Calculated properties

According to HSE06+D3(BJ), C14H10N4O4 [P-1] (remark: doubtful: it includes the strain energy of another functional's geometry) has an enthalpy of formation of -0.19 eV atom⁻¹.
At the r2SCAN+rVV10 level, Zr2MoTe6 [C2/m] (remark: doubtful: it includes the strain energy of another functional's geometry) shows an enthalpy of formation of -0.68 eV atom⁻¹.
At the DFT (PBEsol) level, Mg2CuScS4 [I-42m] shows an enthalpy of formation of -1.28 eV atom⁻¹.
At the r2SCAN+D3(BJ)-ATM level, C18H8N4Te2 [C2/m] shows an enthalpy of formation of 0.13 eV atom⁻¹.